Computed values

orthorhombic La<sub>2</sub>Pt<sub>4</sub>AlSi<sub>3</sub> (C222) by BEEF-vdW => mean density of states in a window of roughly ±0.4 eV centred on E<sub>F</sub> 0.560 states/eV per atom
cubic WRuGe<sub>2</sub> (Fm-3m), neutral W<sub>Ru</sub>, supercell size: 32 atoms by WC => mean density of states in a window of roughly ±0.4 eV centred on E<sub>F</sub> 0.836 states/eV per atom
Ru3PdAl4 (Pmmm), neutral Pd-on-Al antisite (next to 6 Al, 2 Pd and 6 Ru), 32-atom cell by r2SCAN+D3(BJ) => mean density of states in a window of roughly ±0.4 eV centred on E<sub>F</sub> 0.465 states/eV per atom
La3Ni4Ga2 (C2/m) by SOGGA => mean density of states in a window of roughly ±0.4 eV centred on E<sub>F</sub> 0.782 states/eV per atom
YGa4Al (Pmma), Ni substituting for Al, 1 in 4 by HISS => mean density of states in a window of roughly ±0.4 eV centred on E<sub>F</sub> 0.311 states/eV per atom
tetragonal Ca<sub>2</sub>AgIn<sub>5</sub> (I4/mmm), neutral V<sub>Ca</sub>, supercell size: 32 atoms by LDA => mean density of states in a window of roughly ±0.4 eV centred on E<sub>F</sub> 0.502 states/eV per atom
orthorhombic IrNi<sub>2</sub>CuAl<sub>4</sub> (Pmm2), neutral V<sub>Ni</sub> (site 2 of 4), supercell size: 32 atoms by PBEsol => mean density of states in a window of roughly ±0.4 eV centred on E<sub>F</sub> 0.322 states/eV per atom
hexagonal Ti<sub>3</sub>Cr<sub>2</sub>Si<sub>3</sub> (P6<sub>3</sub>/mcm), neutral V<sub>Si</sub>, supercell size: 32 atoms by r2SCAN+rVV10 (remark: doubtful: the average over energy may be far from the value at the Fermi level itself, and can even change the other way) => mean density of states in a window of roughly ±0.4 eV centred on E<sub>F</sub> 0.675 states/eV per atom
tetragonal Ca<sub>2</sub>Ni<sub>3</sub>AlSi<sub>4</sub> (P-4m2), neutral V<sub>Ni</sub> (5-fold site), supercell size: 30 atoms by HSE06 => mean density of states in a window of roughly ±0.4 eV centred on E<sub>F</sub> 0.307 states/eV per atom
monoclinic Ti<sub>4</sub>RuNi<sub>3</sub>Si<sub>4</sub> (Pm), neutral V<sub>Si</sub> (site 4 of 4), supercell size: 24 atoms by HSE06 => mean density of states in a window of roughly ±0.4 eV centred on E<sub>F</sub> 0.479 states/eV per atom
cubic MnAl<sub>12</sub> (Im-3), Au<sub>Al</sub>, x_Au = 8.33% by WC => mean density of states in a window of roughly ±0.4 eV centred on E<sub>F</sub> 0.437 states/eV per atom
L21 FeCo<sub>2</sub>Ga by WC => mean density of states in a window of roughly ±0.4 eV centred on E<sub>F</sub> 0.523 states/eV per atom, spin polarisation near the Fermi level -18.16 %, maximum local spin moment 2.647 Bohr magnetons